Computed values

1. Mg3Cu2In (space group P4/mmm, No. 123): r2SCAN volume 18 Å³/atom
2. MgZnSe2 (space group Cm, No. 8): HSE06 mean electron effective mass 0.17 m_e
3. Sr6S5Se (space group C2/m): r2SCAN static dielectric constant 11
4. CsK3Au2As2 (space group Pm, No. 6): r²SCAN50 theoretical band gap 3.4 eV